Computed values

We ran r2SCAN+rVV10 on the reaction O-H* + O-Al(OH)2* → (O)2Al(OH)* + H2O (condensation; following O-H* + AlMe3 → O-AlMe2* + CH4 and then O-AlMe2* + H2O → O-AlMe(OH)* + CH4 and then O-AlMe(OH)* + H2O → O-Al(OH)2* + CH4; the grafted Al is bonded to one O and one OH of the surface) on a-SiO2 at a surface coverage of 4.1 OH/nm² (1.45 nm² cell) (remark: one patch of a glass that a learned potential made) and found that its highest occupied level of the slab (before the step, relative to vacuum) is -7.86 eV, its lowest unoccupied level of the slab (before the step, relative to vacuum) is -2.13 eV and its change in the cell's outward dipole (at the transition state, from the surface before the step) is 0.43 e Å.

We ran r²SCAN on one impact of a neutral 25 eV Ar atom on initially bare Si(100), with buckled dimers (p(2×2)), after adding 13.5 F per nm² (incident along the normal, aimed at a point 0.1 Å from the highest atom, which is F, on a line that passes 0.10 Å from F 1.0 Å above the top and 1.01 Å from Si 0.2 Å below the top, slab at 0 K, at the moment of the greatest force on the projectile) (remark: not checked against measurements; one trajectory, not a mean) and found that its potential energy (relative to the slab at rest and the projectile far away) is 9.55 eV.

We ran B3LYP-D4/C-PCM with no outer waters on aqueous [Zr(C6H12NO3)(OH)(H2O)] (distorted octahedral, singlet, ligand bound by 3 alcohol O and 1 amine N; ligand, in any protonation state: triethanolamine) and found that its O-H bond length of the most positive H is 0.971 Å, its zero-point energy is 590.5 kJ/mol and its coordination number of Zr is 6.

We ran r2SCAN+rVV10//rev-vdW-DF2 on the splitting of surface-bound SiH2I2 into surface-bound SiH2I and I on the Co/Si-terminated (100) face of CoSi already carrying 3.4 CH2CHCH2 adsorbates per square nanometer (1.17 nm² cell) (remark: the same calculation in rev-vdW-DF2 missed its lab check on clean surfaces' barriers; the layer rearranges into a higher form than its reference, and a lower one may exist; it may split as it lands; the barrier may be too high, as the path starts above the reactants' lowest state; the slab's lower magnetic state isn't used) and found that its activation barrier from the adsorbed reactant is 0.71 eV.

When a Ga atom (bonded to 4 O; 3.35 Å from the defect) at an O vacancy (charge 0; the missing O was bonded to 2 In and 1 Ga; nearest metals In at 1.7 Å, In at 1.9 Å, Ga at 2.6 Å, Ga at 3.1 Å and Ga at 3.4 Å) in amorphous In-Ga-Zn-O (In:Ga:Zn = 3:2:1) is calculated with r²SCAN (remark: such values missed their lab check; a learned potential made the glass), the quadrupole coupling C_Q of ⁷¹Ga is -22.6 MHz and the field-gradient asymmetry η is 0.54.

When the reaction MoH2Cp2* → MoH2(cyclo[CCHCHCHCH])(Cp)* + H* on Mo(110) precovered with 11.4 H per nm² (1.75 nm² cell) is calculated with harmonic transition-state theory on optB88-vdW//rev-vdW-DF2 (remark: the same calculation in rev-vdW-DF2 missed its lab check on clean surfaces' barriers; an adsorbate's ring lies on the surface, and has nearly left its metal; an adsorbed state may be short-lived; the barrier may be far too high, as the path may not begin at the reactant's lowest pose; may be too fast, as any rise to the separated fragments isn't counted), the log10 of the forward rate constant in s⁻¹ (200 °C) is 2.4, the log10 of the forward rate constant in s⁻¹ (300 °C) is 4.3 and the log10 of the forward rate constant in s⁻¹ (400 °C) is 5.7.

When the aqueous cleavage of the Ge-Si bond of Ge(SiH3)(OH)F-SiH3 (a cluster model of SiGe) by HF2⁻ (3 further explicit waters, etchant at 1 mol/L, associative path) is calculated with r2SCAN-D4/SMD//B3LYP-D4 (remark: this method missed its lab check; no saddle was found, so a constrained structure stands in for it), the Gibbs energy of the first transition state relative to the separated reactants (Ge-F forms and 2 H transfers, 25 °C) is 30.0 kJ/mol.

When the reaction Ti(N(CH3)2)2Cl2* → Ti(N(CH3)2)Cl2* + N(CH3)2* on Al-terminated Al3Ti(110) precovered with 7.1 CH3 per nm² (1.4 nm² cell) is calculated with r2SCAN+rVV10//rev-vdW-DF2 (remark: the same calculation in rev-vdW-DF2 missed its lab check on clean surfaces' barriers; the layer has a lower arrangement that the search missed; the layer rearranges into a higher form than its reference, and a lower one may exist; the search may have missed a lower arrangement of the layer; the layer is metastable; only an estimate, as no saddle converged), the energy of the transition state relative to the gas-phase reactant is 2.44 eV.